DFT results

| crystal | symmetry | system | theory | remark | surface formation energy [J/m²] |
|---|---|---|---|---|---|
| InBNAs(11-20) surface | R3m | 5.2 Å film | PET-MAD-S 1.6 (machine-learned potential) | - | 0.88 |
| Co3NiSi2 | P21/m | (010) surface, 3.7 Å film | LDA | - | 2.75 |
| MoAg | P21/m | (010) surface, 6.1 Å film | GGA-PBEsol | - | 2.15 |
| Na2ZnHfO4 | C2/m | (010) surface, 7.8 Å film | r²SCAN | - | 1.68 |
| hafnium oxide(100) surface | P4_2/nmc | 3.6 Å film | rev-vdW-DF2 | doubtful: it includes the strain energy of another functional's geometry | 1.36 |
| β-SbO2 | C2/c | (001) surface, 6.5 Å film | SevenNet-0 (machine-learned potential) | - | 0.86 |
| dicobalt boride(101) surface | I4/mcm | 6.4 Å film | LDA | doubtful: it includes the strain energy of another functional's geometry | 3.39 |
| rock-salt strontium telluride(110) surface | - | 11.9 Å film | WC | doubtful: it includes the strain energy of another functional's geometry | 0.64 |
| CuGaSSe | P3m1 | (11-20) surface, 5.9 Å film | GGA-PBE | - | 0.17 |
| rutile vanadium dioxide(100) surface | P4_2/mnm | 9.1 Å film | GGA-PBEsol | - | 0.70 |
| Fe3CoPtNi(11-20) surface | P3m1 | 7.9 Å film | EAM (force field) | - | 2.13 |
| LaAu(010) surface | Cmcm | 5.7 Å film | PET-OMat-S (machine-learned potential) | - | 0.54 |
| Ge7C(11-20) surface | P3m1 | 7.6 Å film | PET-OMat-S (machine-learned potential) | - | 0.50 |
| cubic cadmium sulfide(110) surface | F-43m | 10.3 Å film | PET-MAD-S 1.6 (machine-learned potential) | - | 0.46 |
| TiCrO4(010) surface | Cmmm | 13.0 Å film | GGA-PBE | - | 0.38 |
| TiNbGe2Si2(100) surface | C2 | 4.3 Å film | GGA-PBE | doubtful: it includes the strain energy of another functional's geometry | 1.38 |
| RbInBr4(010) surface | P2_1/c | 7.2 Å film | PET-MAD-S 1.6+D3(BJ) (machine-learned potential) | - | 0.10 |
| HfSiO4 | Cmmm | (010) surface, 13.1 Å film | GGA-PBE | - | 1.13 |
| sodium tetrathiostannate(001) surface | P-42_1c | 10.5 Å film | SevenNet-l3i5+D3(BJ) (machine-learned potential) | - | 0.53 |
| AgAl | R-3m | (11-20) surface, 10.2 Å film | EAM (force field) | - | 1.13 |
| GeSi2N4(010) surface | P2_1/m | 7.4 Å film | PET-MAD-S 1.6 (machine-learned potential) | - | 2.74 |
| RbAuS(100) surface | Cmcm | 9.9 Å film | GGA-PBEsol | - | 0.19 |
| Pb4S2SeTe | C2/m | (100) surface, 14.1 Å film | GGA-PBE | doubtful: it includes the strain energy of another functional's geometry | 0.34 |
| LaAl2Ge2 | P-3m1 | (11-20) surface, 6.5 Å film | GGA-PBEsol | doubtful: it includes the strain energy of another functional's geometry | 0.97 |
| ordered Mg0.25Zn0.75O(010) surface | Cm | 4.9 Å film | r²SCAN | doubtful: it includes the strain energy of another functional's geometry | 1.30 |
| Si2CGe(110) surface | Pmc2_1 | 12.0 Å film | GGA-PBE | - | 0.56 |
| Hg2AsI(11-20) surface | R3m | 4.4 Å film | MACE-MPA-0 (machine-learned potential) | - | 0.03 |
| W2Si3Ge | Amm2 | (010) surface, 6.9 Å film | optB86b-vdW | doubtful: it includes the strain energy of another functional's geometry | 2.40 |
| FeBC(10-10) surface | P6_3mc | 9.4 Å film | GGA-PBEsol | doubtful: it includes the strain energy of another functional's geometry | 2.48 |
| CoNi2(0001) surface | P-3m1 | 12.0 Å film | LDA | - | 2.82 |
| cubic BAs | F-43m | (110) surface, 8.5 Å film | r2SCAN+D3(BJ) | doubtful: it includes the strain energy of another functional's geometry | 1.84 |
| GaAl2N2As(100) surface | I-4m2 | 6.8 Å film | PET-OMat-S (machine-learned potential) | - | 0.82 |